{"compound": "LaZn3In", "space_group": "I4mm", "method": "DFT-LDA", "electronic DOS in a window of about ±0.2 eV centered on the Fermi energy [states/eV per atom]": 0.410}
{"compound": "Mn2SnS4", "space_group": "Cmmm", "system": "[010]–[100] shear strain: +0.75%", "method": "HSE06 hybrid DFT", "magnetic moment per atom [μ_B/atom]": 0.0}
{"compound": "CuNiSn4", "space_group": "R-3m", "method": "revTPSS", "electronic DOS in a window of about ±0.2 eV centered on the Fermi energy [states/eV per atom]": 0.369}
{"compound": "CaSe3", "space_group": "Aea2", "method": "MACE-MPA-0 (machine-learned potential)", "average volume per atom [Å³/atom]": 27}
{"compound": "KMgSbCl6", "space_group": "P312", "method": "r2SCAN meta-GGA", "ΔE_f [eV atom⁻¹]": -1.7}
{"compound": "InAl3S4", "space_group": "P63mc", "method": "rVV10", "average volume per atom [Å³/atom]": 23}
{"compound": "ZrNiSi", "space_group": "P4/nmm", "method": "HISS+SOC", "electronic DOS in a window of about ±0.2 eV centered on the Fermi energy [states/eV per atom]": 0.354}
{"compound": "MoSi2-type Ti2Pd", "space_group": "I4/mmm", "system": "(110) plane strained biaxially by +1.5%, remaining dimensions unchanged", "method": "PET-MAD-S 1.6 (machine-learned potential)", "energy difference ΔE with respect to the unstrained lattice [meV per atom]": 6.418, "average in-plane stress (tensile positive) [GPa]": 4.163}
{"compound": "HfZrTiS6", "space_group": "P3m1", "system": "+0.75% uniaxial strain along [11-20]", "method": "r2SCAN+D3(BJ)", "remark": "doubtful", "average volume per atom [Å³/atom]": 22}
{"compound": "CaBr3", "space_group": "P-1", "system": "in the SrBr3 lattice", "method": "r2SCAN meta-GGA", "lowest optical-branch frequency at the BZ center (negative for an imaginary mode) [cm⁻¹]": 27.04, "mean clamped-ion dielectric constant": 3.860, "directionally averaged long-wavelength refractive index": 1.965}
{"compound": "MoSi", "space_group": "Pm-3m", "method": "TM", "electronic DOS in a window of about ±0.2 eV centered on the Fermi energy [states/eV per atom]": 1.171, "avg. Fermi velocity v_F [10⁵ m/s]": 4.356}
{"compound": "Sc3RhZn2", "space_group": "P4/mmm", "method": "DFT-LDA", "electronic DOS in a window of about ±0.2 eV centered on the Fermi energy [states/eV per atom]": 0.776}
{"compound": "YZrIr2Al", "space_group": "I-4m2", "system": "+1.2% uniaxial strain parallel to [001]", "method": "HSE06 hybrid DFT", "electronic DOS in a window of about ±0.2 eV centered on the Fermi energy [states/eV per atom]": 0.564, "energy difference ΔE with respect to the unstrained lattice [meV per atom]": 1.294, "stress along the uniaxial loading direction (positive for tension) [GPa]": 1.705}
{"compound": "Cu3Au-type PtCu3", "method": "mBEEF", "electronic DOS in a window of about ±0.2 eV centered on the Fermi energy [states/eV per atom]": 0.481, "avg. Fermi velocity v_F [10⁵ m/s]": 5.637}
{"compound": "AgSeO3", "space_group": "P-1", "method": "rVV10", "bulk modulus [GPa]": 30}
{"compound": "PdPtF6", "space_group": "R-3", "system": "-0.5% uniaxial strain parallel to [0001]", "method": "r2SCAN meta-GGA", "remark": "doubtful", "min. F–1NN distance [Å]": 1.970}
{"compound": "ScPdAs", "space_group": "F-43m", "method": "M06-HF", "calculated band gap [eV]": 4.4}
{"compound": "MgTiIrAl", "space_group": "F-43m", "method": "r2SCAN meta-GGA", "cell length a [Å]": 6.215, "ρ [g/cm³]": 8.061, "avg. NN distance r_NN [Å]": 2.691, "mean Ti–neighbor distance (8 nearest neighbors) [Å]": 2.691}
{"compound": "CsLiO", "space_group": "P4/nmm", "method": "PET-OMat-S (machine-learned potential)", "single-crystal elastic constant C44 [GPa]": 1.54, "VRH Poisson's ratio": 0.226}
{"compound": "Cd2Mg2S3Se", "space_group": "R3m", "method": "PET-OMat-S+D3(BJ) (machine-learned potential)", "remark": "without LO-TO splitting", "top zone-centre optical mode [cm⁻¹]": 378}
{"compound": "Sc7GaN8", "space_group": "Cmmm", "method": "r2SCAN meta-GGA", "average volume per atom [Å³/atom]": 11}
{"compound": "Zn3SSeTe", "space_group": "Imm2", "method": "r2SCAN meta-GGA", "average volume per atom [Å³/atom]": 23}
{"compound": "BaHSI", "space_group": "P63mc", "method": "WC", "ΔE_f [eV atom⁻¹]": -1.5}
{"compound": "TiZnGa", "space_group": "P-6m2", "method": "MS2", "calculated band gap [eV]": 0.0}